Calculated properties

r²SCAN gives an O atom (bonded to 2 Ga and 1 Zn; 2.97 Å from the defect) at an O vacancy holding one H (charge +1; as H on metal; the missing O was bonded to 2 In, 1 Ga and 1 Zn; nearest metals In at 2.0 Å, Zn at 2.1 Å, Ga at 2.2 Å, In at 2.8 Å and Zn at 3.2 Å) in amorphous InGaZnO4 (remark: not checked against measurements; a learned potential made the glass; without the cell's charged background, about 0.2 eV higher per unit of positive charge; with the core hole its sign may differ) an initial-state chemical shift of the O 1s binding energy from its mean in the defect-free film of 0.60 eV and a ΔEB(O 1s, initial state) with respect to the same site in the defect-free cell of 0.00 eV.